Computed values

Calculations on a (310)-oriented surface of Ti4V2Ga2Ge4C3 (Cmc21) with r2SCAN yield an electron work function of 4.13 eV.

With r2SCAN, we obtain for a (001)-oriented surface of Rh2AlGe (P4/mmm) an electron work function of 4.61 eV.

Calculations on a (105)-oriented surface of Ba2Sc3Sn2O2 (I4/mmm) with r2SCAN yield an electron work function of 2.58 eV.

With r2SCAN, we obtain for the (100) surface of YCu4O8 (P-1) an electron work function of 6.95 eV.

With r2SCAN, we obtain for the (211) surface of FeGa5 (I4/mcm) an electron work function of 4.28 eV.

With r2SCAN, we obtain for a (101)-oriented surface of Y2BiO2 (I4/mmm) an electron work function of 3.94 eV.

With r2SCAN, we obtain for a (311)-oriented surface of NbWB (Fmmm) an electron work function of 4.47 eV.

With r2SCAN, we obtain for a (0001)-oriented surface of MgTiGa2B3 (R-3m) an electron work function of 4.54 eV.